crystal & system & functional & remark & result \\
\hline
H_i in a-In-Ga-O (In:Ga = 1:1) & q = +1, O–H group with O–Ga = 2.10 Å, O–In = 2.19, 2.28 Å, H···O = 2.02 Å to the next O & DFT (r2SCAN) & a learned potential made the glass; this method's wavenumbers just missed their lab check & O-H stretching mode frequency (harmonic) 3566 1/cm; O–H distance 0.975 angstrom; QTAIM charge of H 0.60 e \\
single Cu interstitial in amorphous sp² BN & charge -1 e, most stable site in each amorphous cell, cell-averaged & DFT (r2SCAN) & the glass is a bond-switching model & Bader effective charge of Cu, positive for electron loss 0.49 e; M$_{tot}$ 0 μ_B \\
Si(111) with a full layer of H, one on each top Si atom & etch step (*Si)GeH2F + HF(g) → *SiH + GeH2F2(g) (HF breaking the last Ge-Si back bond), 1.15 nm² supercell & r2SCAN+rVV10 & - & Ge-F separation at the saddle point (bond formed in the reaction) 2.04 angstrom; Si-H separation at the saddle point (bond formed in the reaction) 1.73 angstrom; F-H separation at the saddle point (bond broken in the reaction) 1.34 angstrom; Ge-Si separation at the saddle point (bond broken in the reaction) 2.73 angstrom; lower bound on the imaginary frequency of the first-order saddle point 944 1/cm \\
ring-opening reaction of cyclo[C(CHC)CHCHCHCH]* to adsorbed CHCHCHCHCCHC over Ru(10$\bar{1}$1) & - & harmonic transition-state theory on r2SCAN+rVV10//rev-vdW-DF2 & the same calculation in rev-vdW-DF2 missed its lab check on barriers & log10 k$_f$(200 °C) in s⁻¹ 4.7; log10 k$_f$(300 °C) in s⁻¹ 6.1; log10 k$_f$(400 °C) in s⁻¹ 7.1; log10(k$_{rev}$/s⁻¹) at 300 °C 6.2 \\
a-Ga-Zn-O (cation ratio Ga:Zn = 5:1) & Ga atom (neighbours O at 1.80, 1.83 and 1.84 Å; nearest metal Ga at 2.51 Å; 4.83 Å from the defect) with the most spin in its sphere at an O vacancy holding one H (charge 0; as H on metal; the missing O was bonded to 3 Ga; nearest metals Ga at 1.7 Å, Ga at 1.8 Å, Ga at 2.4 Å, Ga at 3.4 Å and Ga at 3.7 Å) & LAK on r2SCAN geometries & a learned potential made the glass; this form is never the stable one in HSE06 & s-projected atomic spin population (PAW sphere) 0.064 electrons; α minus β p-electron population in the atom's PAW sphere 0.116 electrons; d-projected spin population within the atomic PAW sphere 0.017 electrons \\
a-InGaZnO$_4$ model prepared by cooling at 270 K/ps & Zn atom (bonded to 4 O; 3.28 Å from the defect) at interstitial H (charge -1; as H on metal; nearest metals In at 1.8 Å, In at 2.8 Å, Zn at 3.1 Å, Ga at 3.1 Å and Zn at 3.3 Å) & DFT (r2SCAN) & not checked against measurements; a learned potential made the glass; usually not the lowest form at this charge; without the cell's charged background, about 0.2 eV higher per unit of positive charge; with the core hole its sign may differ & ΔE$_B$(Zn 1s, initial state) with respect to the pristine-film Zn average -0.75 eV; initial-state ΔBE(Zn 1s) vs. the same atom without the defect -0.01 eV \\
gaseous HfF(NMe2) & name: (dimethylamido)fluorohafnium & ωB97X-D3(BJ) & - & Hf–F interatomic distance 1.900 angstrom; Hf–N interatomic distance 1.984 angstrom; angle between the Hf–F and Hf–N bonds 125 deg \\
the gas-phase dissociative electron attachment e⁻ + Si(OMe)3(OiPr) → Si(OMe)3⁻ + OiPr & - & r2SCAN-D4//ωB97X-D3(BJ) & not checked against measurements & thermodynamic threshold (T = 0 K) 3.83 eV \\
yttrium- and germanium-doped Pca2_1 ZrO$_2$ with the two dopants on 12.5% and 6.25% of the cation sites respectively and 3.12% of the O sites vacant for charge compensation & zero stress, single Zr$_{26}$Y$_4$Ge$_2$O$_{62}$ SQS, single domain, axis 1 ∥ long axis, axis 3 ∥ P (fluorite reference) & DFT (r2SCAN) & not checked against measurements; the polar phase is strongly distorted & piezoelectric coefficient e$_{31}$ 0.16 C/m²; piezoelectric coefficient e$_{32}$ -0.85 C/m²; piezoelectric coefficient e$_{15}$ 0.11 C/m²; piezoelectric coefficient e$_{24}$ 0.89 C/m² \\
Sn on Mo's site in free-standing monolayer 2H-MoTe2 & - & dielectric-dependent range-separated hybrid r2SCAN & the defect holds the carrier little better than the perfect sheet does; a charge is only barely stable; such values missed their lab check & transition level ε(2-/-) measured from the VBM 1.77 eV; transition level ε(2-/-) measured down from the CBM 0.14 eV; (-1/-2) transition level referenced to vacuum -3.63 eV \\
CH$_2$CO(ads) on CoSi$_2$(111) with Si termination & - & r2SCAN+rVV10//rev-vdW-DF2 & the same calculation in rev-vdW-DF2 missed its lab check on binding energies & Gibbs free energy change on adsorption (harmonic) at 200 °C and 10 Pa -0.62 eV; Gibbs free energy change on adsorption (harmonic) at 300 °C and 10 Pa -0.34 eV; Gibbs free energy change on adsorption (harmonic) at 400 °C and 10 Pa -0.06 eV \\
non-crystalline In–Ga–Zn oxide with [In]:[Ga]:[Zn] = 1:1:2 & O atom (bonded to 2 Ga and 2 Zn; 2.89 Å from the defect) at interstitial H (charge -1; as H on metal; nearest metals Zn at 1.7 Å, In at 1.9 Å, Zn at 3.2 Å, Ga at 3.3 Å and Ga at 3.3 Å) & LAK on r2SCAN geometries & such values missed their lab check; a learned potential made the glass; usually not the lowest form at this charge & NQCC C_Q for ¹⁷O 3.13 MHz \\